Calculated properties

* Al2Co2Lu (P-3m1, No. 164): r²SCAN volume 16.3 Å³ per atom
* TlAuS2 (C2/m): r²SCAN volume 27.7 Å³ per atom
* hexagonal CoS: r²SCAN net moment 0.00 μB per atom
* RbF·2H2O (P4mm): r2SCAN+rVV10 volume 10.8 Å³ per atom